Calculated properties

amorphous In-Sn-Zn-O (In:Sn:Zn = 4:1:1) by r2SCAN (remark: a learned potential made the glass; not checked against measurements) → fraction of 4-fold coordinated Zn atoms 57 %, fraction of 5-fold coordinated Zn atoms 38 %, fraction of 6-fold coordinated Zn atoms 5 %
amorphous In-Ga-Sn-Zn oxide (In:Ga:Sn:Zn = 2:1:1:2) by r2SCAN (remark: a learned potential made the glass; not checked against measurements) → fraction of 4-fold coordinated Zn atoms 55 %, fraction of 5-fold coordinated Zn atoms 41 %, fraction of 6-fold coordinated Zn atoms 4 %